* ordered MoS$_{1.5}$Te$_{0.25}$Se$_{0.25}$, isolated sheet: Stillinger-Weber (force field) mixing energy relative to isostructural Mo$_2$S$_3$Se and Mo$_2$S$_3$Te sheets 0.682 meV atom⁻¹